Computed values

We ran r2SCAN ΔSCF on r2SCAN+rVV10 geometries on a Cl atom (bonded to Si; one of 2 alike) of intact adsorbed SiCl2 on am-HfO2 with a surface OH concentration of 6.7 per nm² (areal coverage of 0.84 per square nanometer) (remark: not checked against measurements; one small patch, and a learned potential made the glass; a bond of the surface opens) and found that its core-level Cl 2p3/2 binding-energy shift (relative to Cl bonded to Si in gaseous SiCl2) is -3.21 eV, its initial-state part of the Cl 2p3/2 shift (relative to Cl bonded to Si in gaseous SiCl2) is -2.09 eV and its final-state (screening) part of the Cl 2p3/2 shift (relative to Cl bonded to Si in gaseous SiCl2) is -1.12 eV.